r2SCAN+rVV10 run on zero-bias junction of w-Al0.67Sc0.33N(0001) with Ti-terminated TiN(111) on both sides, TiN in the rock-salt structure constrained to the film's in-plane cell, ordered alloy 10 cationic layers thick with minority cations along zigzag chains, one domain, sharp interfaces, polarization directed away from the electrode next to the first layer (remark: not checked against measurements; the electrode is strained by up to 5.6%) finished: electronic density of states D(E_F) in cation layer 1 = 0.057 per eV per cation, electronic density of states D(E_F) in cation layer 2 = 0.0074 per eV per cation, electronic density of states D(E_F) in cation layer 3 = 0.00077 per eV per cation, electronic density of states D(E_F) in cation layer 4 = 8.2e-05 per eV per cation, electronic density of states D(E_F) in cation layer 5 = 1.8e-05 per eV per cation, electronic density of states D(E_F) in cation layer 6 = 2.6e-05 per eV per cation
B2GP-PLYP-D3(BJ)//ωB97X-D3(BJ) run on process WOI(g) + e⁻ → WI(g) + O⁺(g) + 2e⁻ (remark: not checked against measurements) finished: thermodynamic threshold energy at 0 K = 21.35 eV
hybrid DFT (HSE06) run on Si4O5N2/Si(001) interface with a nearby nitrogen vacancy, 0.6 Å into the Si from interface 1, at a site bonded to 3 Si (remark: one site in one model; the carrier is trapped on other atoms nearby; this method missed its lab check) finished: vertical CTL (+1 → 0) referenced to the Si VBM = 0.34 eV, E(q = 0, geometry of q = +1) − E(q = 0, relaxed geometry) = 0.27 eV, configuration coordinate displacement ΔQ for the +1/0 transition = 2.4 amu^½ Å
PBE0-D3(BJ) run on gas-phase reaction Ta(NtBu)(NEtMe)3 + HF → Ta(NtBu)F(NEtMe)2 + HNEtMe (remark: not checked against measurements) finished: enthalpy of reaction at 298 K = -89.2 kJ mol⁻¹, entropy change of the reaction at 298 K and 1 bar = 52 J/(mol K)
DFT (r2SCAN) run on Ti (space group P6_3/mmc), lithium on a titanium site at an I2-type (0001) stacking fault (remark: this method probably overstates the magnetism) finished: nearest-neighbour distance of Li at the site closest to the fault plane = 2.931 angstrom, nearest-neighbor distance of Li far from the fault = 2.876 angstrom, ΔV_rel at a site remote from the fault plane = -1.7 Å^3
rev-vdW-DF2 run on *SiH2N(C(CH3)(NCH(CH3)2))(CH(CH3)2) → *SiHN(C(CH3)(NCH(CH3)2))(CH(CH3)2) + *H step on copper (111) (remark: not checked against measurements) finished: energy change of the surface reaction, each species adsorbed on its own = 0.17 eV
r2SCAN+rVV10 with HSE06 band edges run on In3AlAs4 (space group P-43m), copper at the indium position, atomically ordered alloy, growth limit most favourable to defect formation, copper and indium chemical potentials of 0 and -0.72 eV, respectively, measured from the elements (remark: not converged with the cell's size; not checked against measurements) finished: defect formation energy of the 0 charge state for E_F at the valence band edge = 1.70 eV
HSE06 on r2SCAN geometries run on gallium zinc oxide (amorphous, 1 Ga per 2 Zn), Ga atom (bonded to 4 O; 3.49 Å from the defect) at an O vacancy holding one H (charge +1; as H on metal; the missing O was bonded to 1 Ga and 3 Zn; nearest metals Ga at 1.8 Å, Zn at 1.9 Å, Zn at 2.4 Å, Zn at 3.0 Å and Zn at 3.2 Å) (remark: such values missed their lab check; a learned potential made the glass) finished: ⁷¹Ga quadrupolar coupling constant C_Q = 21.8 MHz
r2SCAN+rVV10 run on dimerized Si(100)-(2×1) surface saturated with one Cl atom per dimer atom, (tert-butyl)phosphine adsorbed, cell footprint 1.18 nm² (remark: not checked against measurements) finished: ΔE_ads for the molecularly adsorbed state (negative = stable) = -0.29 eV
RPBE//r2SCAN+rVV10 run on pristine α-MoO3(010), ligand transfer O* + SOCl2 → O-SOCl* + Cl*, which hands Cl to a top Mo atom (originally bonded to 6 O), simulation cell with a 1.29 nm² cross-section parallel to the surface (remark: not checked against measurements; a lower path may exist; the slab may be too thin) finished: activation barrier relative to the adsorbed state = 2.52 eV, transition-state energy relative to the separated reactants = 2.76 eV, backward reaction barrier = 0.27 eV, overall barrier height, max(E_j − E_i) for state j after state i = 2.76 eV
scalar-relativistic CCSD(T) run on free pair of neutral nitrogen and scandium atoms, CM-frame energies, classical scattering off the repulsive wall of the lowest electronic state found (remark: not checked against measurements; less sure, as one determinant describes the pair poorly; the basis may hold a barely bound electron too tightly) finished: elastic momentum-transfer cross section Q_m at 300 eV = 1.17 Å², elastic momentum-transfer cross section Q_m at 1000 eV = 0.521 Å², elastic momentum-transfer cross section Q_m at 3000 eV = 0.207 Å²
HISS run on defect of charge +2 consisting of holes self-trapped as a peroxide in an amorphous oxide of indium, gallium and zinc in the atomic ratio 2:1:2, on atoms within a few Å of an O site at the top of the valence band, originally bonded to Zn at 1.91 Å, Zn at 1.95 Å, In at 2.04 Å, Zn at 2.22 Å, Fermi level at the conduction band minimum, against the perfect film (remark: a learned potential made the glass; not checked against measurements, and a related check on crystals missed; one site in one model) finished: ΔE_f (charge +2) = 4.54 eV
DFT (r2SCAN) run on InGaZnO4 (space group P2/m), vacancy on the zinc sublattice neighboring silicon at the gallium position, Ga and Zn ordered in rows, charge -1, C1 symmetry, local vibrational mode: the 4th highest of 4 finished: normalized kinetic energy distribution (KED) weight in the mode for a neighboring O atom 1.67 Å away from the defect's Si = 0.40, KE(defect Si)/KE(mode) = 0.29, normalized kinetic energy distribution (KED) weight in the mode for a neighboring O atom 1.68 Å away from the defect's Si = 0.13, normalized kinetic energy distribution (KED) weight in the mode for a neighboring O atom 1.62 Å away from the defect's Si = 0.05, normalized kinetic energy distribution (KED) weight in the mode for a neighboring O atom 1.65 Å away from the defect's Si = 0.05
detailed balance with unit sticking on RPBE//rev-vdW-DF2 run on SiBr2I2 adsorbed on the (110) facet of Mo3Si with Si as the terminating layer (remark: the same calculation in rev-vdW-DF2 missed its lab check on binding energies) finished: log10 k_des(200 °C) in s⁻¹ = 10.3, log10 k_des(300 °C) in s⁻¹ = 11.5, log10 k_des(400 °C) in s⁻¹ = 12.3
DFT (r2SCAN) run on wurtzite GaN (space group P6_3mc), phosphorus at the nitrogen position neighboring boron at the gallium position, in the q = 0 charge state finished: ⟨q_Bader⟩ over 2 Ga atoms at 3.8 Å from the defect centre = 1.60 e
rev-vdW-DF2 run on HCOOH on a (2×1)-O overlayer at threefold hollows on W(110), θ_O = 1/2 ML, non-dissociative adsorption, θ = 0.88 nm⁻² (remark: at best metastable, as a reacted form is lower in r2SCAN+rVV10) finished: closest bonding distance of adsorbate C to surface W = 2.18 angstrom
HSE06 (relaxed in HSE06) + transition-state theory with r2SCAN prefactors run on oxygen vacancy (V_O) in amorphous indium gallium zinc oxide with In:Ga:Zn = 2:3:1, simulation cell of 174 atoms, sample ID 1 (remark: a learned potential made the glass; not checked against measurements) finished: log D (base 10, D in cm²/s) at 100 °C with E_F pinned at the CBM and trapping in the 0 charge state = -23.8, log D (base 10, D in cm²/s) at 200 °C with E_F pinned at the CBM and trapping in the 0 charge state = -18.9, log D (base 10, D in cm²/s) at 300 °C with E_F pinned at the CBM and trapping in the 0 charge state = -15.7, log D (base 10, D in cm²/s) at 400 °C with E_F pinned at the CBM and trapping in the 0 charge state = -13.6
ωB97M-V/SMD//B3LYP-D4 run on Si-Si bond cleavage in Si(SiH3)F2-SiH3 (a cluster model of silicon) by F⁻ in aqueous solution, 3 additional explicit H₂O, etchant at 1 mol L⁻¹, associative reaction path (remark: this method missed its lab check; no saddle was found, so a constrained structure stands in for it) finished: electronic energy of TS1 (Si–F bond formation) relative to the isolated reactants = -33.0 kJ mol⁻¹, electronic energy at the second saddle point (breaking Si···Si bond) with the separated reactants taken as zero = -16.6 kJ mol⁻¹
DFT (r2SCAN) run on monoclinic HfO2 (space group P21/c), Se on O's site, on the 4e site with 3 Hf + 1 O neighbours at a mean 2.19 Å finished: Bader charge of the Se atom in charge state +6 = 1.95 e, Bader charge of the Se atom in charge state +4 = 0.89 e, Bader charge of the Se atom in charge state +2 = -0.11 e, Bader charge of the Se atom in charge state 0 = -1.06 e, Bader charge of the Se atom in charge state -2 = -1.19 e
DFT (r2SCAN) run on indium gallium oxide (amorphous, 3 In per 1 Ga), In atom (with a share of the trapped electrons; neighbours O at 2.11, 2.17, 2.28 and 2.58 Å; nearest metal In at 2.79 Å; 2.97 Å from the defect) at an O vacancy holding one H (charge -1; as H on metal; the missing O was bonded to 3 In and 1 Ga; nearest metals Ga at 1.6 Å, In at 2.3 Å, In at 2.6 Å, In at 3.0 Å and In at 3.6 Å) (remark: such values missed their lab check, which had only other elements; a learned potential made the glass; it may ionize in a larger cell; metals trap two of the electrons, and in HSE06 such forms are almost never as stable as charge +1) finished: indium-115 quadrupolar coupling C_Q = 249 MHz, quadrupole asymmetry parameter η = 0.73
rev-vdW-DF2 run on the reaction cyclo[C(C(C)(CH2))CH(O)CHC(C)CHCH]* → cyclo[C(C(C)(CH2))CH(O)CC(C)CHCH]* + H* on Ru(0001) finished: d_TS(C-H), breaking bond = 1.75 angstrom, imaginary frequency of the transition state (magnitude, rigid slab) = 872 cm^-1, net Bader charge on the adsorbate in the activated complex = -1.93 e, E_ZPE(TS) − E_ZPE(IS) = -0.20 eV
DFT-PBEsol run on rutile-structured TiO2 with 2 gallium substituted for titanium and 1 missing oxygen atom per 8 formula units, lowest-energy configuration in the search, zero-stress geometry, symmetry P1, a ≤ b along the parent rutile axes (remark: not checked against measurements; functionals disagree on whether it's polar; the cell is polar, so this may be a frozen ferroelectric's response; undoped rutile TiO2 comes out much too soft; includes local shifts around the defects) finished: formal-charge ionic polarization = 12.9 μC/cm2
PBE0-D3(BJ)//ωB97X-D3(BJ) run on vapor-phase elimination of atomic Cl from SiCl2(OSiH3) to give SiCl(OSiH3) (remark: not checked against measurements) finished: BDE at 0 K = 2.93 eV
hybrid DFT (HSE06) run on CO on P's site in free-standing monolayer phosphorene (remark: depends on the cell's size; such values missed their lab check) finished: (0/+1) level relative to the valence band maximum = -0.31 eV, (0/+1) level's depth below the conduction band minimum = 1.91 eV, (+1/0) transition level referenced to vacuum = -5.77 eV
r2SCAN+rVV10 run on an N dangling bond (backed by three Ga) near the interface of Al2SiO5 on GaN(0001), 1.1 Å into the GaN from interface 2, the N face, (000-1), of GaN against Al2SiO5, total charge 0, reaction: N• + H2 → N-H + H (remark: one path at one site in one model; the start was held apart, and is no minimum; the released atom ends up bonded, not free; not checked against measurements) finished: ΔE = E_final − E_initial = -0.73 eV
ωB97X-D3(BJ) run on gaseous Co(OMe)⁻, quartet, anion of: methoxocobalt finished: distance between Co and O = 1.876 angstrom
r2SCAN+rVV10 run on AlN (wurtzite), B content 4.17% of cation sites, (0001) film under +2% biaxial strain, one quasirandom Al46B2N48 supercell, lowest of the unconstrained polarization-reversal paths found, 48 f.u. reversed (remark: not checked against measurements) finished: energy barrier for polarization reversal = 79.4 meV per formula unit
r2SCAN+rVV10 run on amorphous Si3N4 with 4.3 NH2 and 4.3 NH per nm², 1-hexene adsorbed, 1.16 nm² cell (remark: one patch of a glass that a learned potential made; the slab has a lower form) finished: Δμ_z of the cell on adsorption, with z along the outward normal and positive meaning positive end outward = -0.07 e Å, adsorption-energy ZPE correction = 0.02 eV, adsorption entropy ΔS_ads at 250 °C and 1 bar, harmonic approximation = -164 J/(mol K)
RPBE//r2SCAN+rVV10 run on Mo(110) clean surface, reaction ZnEt2 → ZnEt* + Et* (dissociative adsorption), cell cross-section 1.12 nm² parallel to the surface (remark: not checked against measurements) finished: E_ads before reaction (negative = bound) = -0.35 eV, energy change on going from the separated reactants to the product = -1.09 eV, E_rxn at the most stable site found (product vs. separated reactants) = -1.23 eV
CCSD(T)//ωB97X-D3(BJ) run on gaseous SiI(OMe), name: iodo(methoxo)silicon (remark: not checked against measurements) finished: vertical ionization potential = 9.01 eV, adiabatic ionization potential = 8.69 eV, vertical first electron affinity = 0.38 eV, adiabatic electron affinity E_ea = 0.82 eV, negative-ion vertical detachment energy = 1.21 eV
r2SCAN+rVV10 run on surface-hydroxylated α-Al2O3(0001) with bridge-bonded OH at an areal density of 15.3 nm⁻², loss peak (mostly the O-H stretch of hydrogen-bonded OH bonded to two Al; the lower in wavenumber of 2 such) in the infrared difference spectrum (after less before, reacting groups only, field normal to the surface, 20 cm-1 line width) of the step O-H* + O-MoF5* → (O)2MoF4* + HF (earlier: MoF6 binds at O-H and loses F as HF), cell covering 1.4 square nanometres (remark: such values missed their lab check in r2SCAN+rVV10; the product may have lower forms) finished: wave number (harmonic) = 3772 cm^-1
RPBE run on W5Si3 (space group I4/mcm), interstitial Si (remark: not checked against measurements) finished: effective formation energy at 300 °C and exact stoichiometry = 5.08 eV